GGA-PBEsol gives the point defect In(Ge) (next to 4 Cu and 4 V) in Cu2VZrGe4 (P4mm) (substituted fraction x = 1/16) a substitution energy of 0.71 eV. HISS gives Zn3Au2Ni (P4/mmm) a computed band gap of 0.00 eV. GGA-PBEsol gives the point defect Sc(Y) in M'-type TaYO4 (substituted fraction x = 1/4) a substitution energy of 0.89 eV. r²SCAN predicts that Al4NbTi2Ta (I4/mmm) has a density of states within about 0.4 eV of the Fermi level of 0.620 states/eV per atom and an energy of mixing from TiNbAl2 and TaTiAl2 in the P4/mmm structure of 1.427 meV/atom. HSE gives the (100) surface of Ag2SiS3 (Cmc2_1) (11.4-Å-thick slab) an electron affinity of 3.53 eV. HSE gives the (0001) surface of MoRu2 (P63/mmc) (19.6 Å film) a computed band gap of 0.00 eV. r²SCAN gives the (100) surface of TaP (I4_1md) (8.3-Å-thick slab) a work function of 4.84 eV. r²SCAN predicts that Ag substituting for Au in Pd2Au3In3 (P31m) (1 in 9) has a density of states within about 0.4 eV of the Fermi level of 0.225 states/eV per atom.